Compound; Space group; Case; Method; Remark; Result
diamond cubic Si; #227; Si_i–Bi_Si pair, charge +1, atom: Si with 6 Si at 2.44 to 3.01 Å and 1 Bi at 2.62 Å, part of the defect; HSE06 ΔSCF on r2SCAN geometries; "such values missed their lab check; one k-point can split like atoms by about 0.3 eV; the frozen core may make Si's shifts 10 to 20% too large"; E_B(Si 2p) − E_B(Si 2p, perfect crystal) 0.75 eV
Nb; #229; La_Nb at the (112) CTB, after sliding sideways from the ideal structure; r2SCAN meta-GGA; -; "net atomic charge of La from Bader analysis, site nearest the fault plane 0.22 e; nearest-neighbor distance of La on the site nearest the fault plane 2.857 Å; net atomic charge of La from Bader analysis, far from the fault 0.15 e; La nearest-neighbour distance far from the fault plane 2.948 Å; ΔV_rel at a site remote from the fault plane 8.5 Å^3"
cyclo[CH2CH2CH2CH2CH2CH2CHCH]* + * → cyclo[CH2CH2CH2CHCH2CH2CHCH]* + H* over Ir(211); -; -; harmonic transition-state theory on rev-vdW-DF2; this method missed its lab check on barriers; "log10 of the forward rate constant in s⁻¹ at 200 °C 7.8; log10 of the forward rate constant in s⁻¹ at 300 °C 8.7; log10 of the forward rate constant in s⁻¹ at 400 °C 9.3; log10 of the reverse rate constant in s⁻¹ at 300 °C, per site at unit coverages 4.7; log10 of the reactive sticking coefficient at 300 °C 0.0"
amorphous SiO2 with 4.1 OH per nm²; -; inhibitor layer of (dimethylamino)trimethylsilane (bound by SiMe3(NMe2) + H* → SiC3H9* + C2H7N), 1.45 nm² cell, 0.7 molecules per nm²; r2SCAN+rVV10; "one patch of a glass that a learned potential made; the slab has a lower form"; "highest occupied level of the slab relative to vacuum -7.62 eV; lowest unoccupied state of the slab, referenced to vacuum -1.82 eV"
the reaction AlO* → Al* + O* on Al-terminated RuAl(100); -; -; harmonic transition-state theory on optB88-vdW//rev-vdW-DF2; the same calculation in rev-vdW-DF2 missed its lab check on barriers; "log10 of the forward rate constant in s⁻¹ at 200 °C 0.4; log10 of the forward rate constant in s⁻¹ at 300 °C 2.6; log10 of the forward rate constant in s⁻¹ at 400 °C 4.1; log10 of the reverse rate constant in s⁻¹ at 300 °C, per site at unit coverages 9.7"
F interstitial in amorphous InGaZnO4; -; at a site where it rests at charge -1 as a fluoride ion, with F bonded to In at 2.12 Å, In at 2.12 Å, Fermi level at the conduction band minimum, against ½F2; HSE06 hybrid DFT; "a learned potential made the glass; not checked against measurements; one site in one model"; energy required to form the defect in charge state -1 -3.50 eV
fcc Cu(332) with a flat, clean surface; -; primitive surface cell; r2SCAN meta-GGA; -; first interlayer spacing relaxation (negative if contracted) -18.6 %
HfZrO4; Pc; Al on Zr's site next to a vacancy of O, polar orthorhombic phase, Hf and Zr in alternate (001) planes, charge +2, spin 1/2, on the O site with 2 Hf and 2 Zr at a mean 2.19 Å, about C1 symmetry, nucleus: Zr with 7 O at 2.04 to 2.51 Å, 2.51 Å from the atom with the most spin; DD-PBE0 on HSE06 geometries; "the isotropic part is numerically unsure by about 3 MHz; the isotropic part lacks core polarization"; ⁹¹Zr Fermi contact term A_iso 4.31 MHz
oxidation of the Si–H bond in Si(OH)F2-H by H2O2 in aqueous solution; -; 3 further explicit waters, etchant at 1 mol/L, multistep oxidation; DLPNO-CCSD(T)/CBS//B3LYP-D4 plus ωB97M-V/SMD solvation; this method missed its lab check; "free energy of the pre-reaction complex with respect to the isolated reactants at 25 °C 23.9 kJ mol⁻¹; relative Gibbs energy of the intermediate adduct (25 °C, separated reactants taken as zero) 55.2 kJ mol⁻¹; ΔG‡ of TS2 for H transfer with O–H formation, Si–H cleavage and O–O cleavage at 25 °C, measured from the separated reactants 100.1 kJ mol⁻¹; Gibbs free energy of the product complex relative to the separated reactants at 25 °C -443.5 kJ mol⁻¹"
gas-phase ion-pair formation e⁻ + SiMeF → SiMe⁺ + F⁻ + e⁻; -; -; ωB97M-V//ωB97X-D3(BJ); not checked against measurements; 0 K thermochemical threshold energy 9.84 eV
InP; #216; P-site Ge in the core of the 30° P-core Shockley partial, Burgers vector 1/6⟨112⟩, line along ⟨110⟩, glide plane (111), core structure: glide set, with its core atoms paired along the line, one defect per 16.7 Å of line; r2SCAN meta-GGA; -; "d_NN(Ge) at the dislocation core, q = -1 2.41 Å; Löwdin Q(Ge), core site, charge state -1 -0.20 e; core-centre distance of the minimum-energy site, charge -1 0.6 Å; excess Voronoi volume of its most stable site in the clean dislocation core, for charge state -1 -3.5 %"
OH-terminated amorphous Al2O3 (7.2 OH nm⁻²); -; reaction O-H* + HfCpCl3 → O-Hf(C5H5)Cl2* + HCl (HfCpCl3 = trichloro(cyclopentadienyl)hafnium), 1.11 nm² cell, gas at 10 Pa; transition-state theory on optB88-vdW//r2SCAN+rVV10; "r2SCAN+rVV10 missed its lab check on sticking probabilities; a higher saddle may lie on the way; a lower path may exist; includes a surface proton's move; one patch of a glass that a learned potential made; other bonds change too; the slab has a lower form; with estimated vibrations"; "base-10 logarithm of the per-site net rate in s⁻¹ at 150 °C, assuming no competing reactions 4.0; base-10 logarithm of the per-site net rate in s⁻¹ at 250 °C, assuming no competing reactions 4.1; base-10 logarithm of the per-site net rate in s⁻¹ at 350 °C, assuming no competing reactions 4.1; base-10 logarithm of the per-site net rate in s⁻¹ at 450 °C, assuming no competing reactions 4.0"
the first transition state in the aqueous cleavage of the Si-N bond of Si(NH2)2F-NHSiH3 (a cluster model of silicon nitride) by H3PO4; -; "2 further explicit waters, etchant at 1 mol/L, associative path; at this point: Si-O forms"; B3LYP-D4/C-PCM; -; "Si-N bond distance (bond to the leaving group) 1.687 Å; imaginary-mode frequency ν_i (magnitude) 60 cm^-1; silicon–oxygen separation along the forming bond 2.842 Å; angle between the forming bond and the leaving-group bond 78 deg"
gas-phase dissociation GeCl2(NMe2)2 → GeCl(NMe2)2 + Cl; -; -; B2GP-PLYP-D3(BJ)//ωB97X-D3(BJ); not checked against measurements; BDE(0 K) 4.05 eV
aqueous conversion of [Fe(C6H4O2)(H2O)4]⁺ (octahedral, sextet, ligand bound by 2 phenolic O) to [Fe(C6H4O2)(H2O)3]⁺ (trigonal bipyramidal, sextet, ligand bound by 2 phenolic O); -; "balanced by liquid water; ligand, in any protonation state: catecholate"; ωB97M-V/SMD//B3LYP-D4 with no outer waters; "not checked against measurements; a ligand is largely a radical, so the oxidation state is only formal"; ΔG° at 25 °C 10.7 kJ mol⁻¹
gas-phase reaction ReCl2 → ReCl + Cl; -; -; r2SCAN-D4//PBE0-D3(BJ); a ground state's spin is unsure; enthalpy of bond dissociation at 298 K 488.3 kJ mol⁻¹
LiPt7; #225; r2SCAN structure; HSE06 hybrid DFT; -; "ballistic-limit conductance per cross-sectional area, current crossing the (001) plane 1.24 ×10¹⁵ S/m²; ballistic-limit conductance per cross-sectional area, current crossing the (110) plane 1.24 ×10¹⁵ S/m²; ballistic-limit conductance per cross-sectional area, current crossing the (111) plane 1.17 ×10¹⁵ S/m²"
Si adatom on a MnP-type RhSi(001) surface whose outermost layer is silicon; -; ideal cut, lowest-energy termination; r2SCAN meta-GGA; "not checked against measurements; its lowest form is Si vacancy plus 2 × Si adatom; a lower form of the defect may exist; this ideal face wouldn't be stable in equilibrium"; effective formation energy at 300 °C relative to the stoichiometric bulk crystal -0.37 eV
interstitial H near the interfaces of the Hf0.5Zr0.5O2/SiO2/Si(001) structure; -; 1.6 Å into the amorphous SiO2 from interface 1, the upper (001) face of Si against SiO2, bonded to 1 Si at charge +1, bonded to 1 Si at charge -1; HISS; "one site in one model; shallow levels aren't counted; probably a metastable form; its depth differs with its charge"; "most stable defect charge state with the Fermi energy at the top of the silicon valence band 1 e; q at E_F = E_CBM of Si -1 e"
5-layer stack of BN in Ab Bc Ab Ba Cb stacking; -; sites lettered from the bottom, anions in capitals; DFT-LDA; not checked against measurements; "change in average atomic-site electrostatic potential from layer 1 to layer 2 (numbered from the bottom up) 157.3 mV; change in average atomic-site electrostatic potential from layer 2 to layer 3 (numbered from the bottom up) -139.5 mV; change in average atomic-site electrostatic potential from layer 3 to layer 4 (numbered from the bottom up) -7.1 mV; change in average atomic-site electrostatic potential from layer 4 to layer 5 (numbered from the bottom up) -161.1 mV"
AlSb; #216; Mo_Al; DD-RSH-CAM; -; "shortest Mo–Sb separation, defect charge +1 2.68 Å; Mo dopant offset from the lattice site at q = +1 0.13 Å; shortest Mo–Sb separation, defect charge 0 2.70 Å; Mo dopant offset from the lattice site at q = 0 0.08 Å; shortest Mo–Sb separation, defect charge -1 2.72 Å; Mo dopant offset from the lattice site at q = -1 0.01 Å"
gas-phase reaction AsMe3 → AsMe2 + Me; -; -; ωB97M(2)//PBE0-D3(BJ); -; enthalpy of bond dissociation at 298 K 279.4 kJ mol⁻¹
gaseous CoF(CO); -; name: carbonylfluorocobalt; ωB97M-V without VV10//ωB97X-D3(BJ); -; molecular dipole moment 3.35 D
reaction Ni(CH2CHCH)(Cp)* → Ni(Cp)* + CH2CHCH* on Si-terminated NiSi2(111); -; -; harmonic transition-state theory on RPBE//rev-vdW-DF2; DFT didn't follow the whole path; "log10 of the forward rate constant in s⁻¹ at 200 °C 10.8; log10 of the forward rate constant in s⁻¹ at 300 °C 11.2; log10 of the forward rate constant in s⁻¹ at 400 °C 11.5; log10 of the reverse rate constant in s⁻¹ at 300 °C, per site at unit coverages 4.5"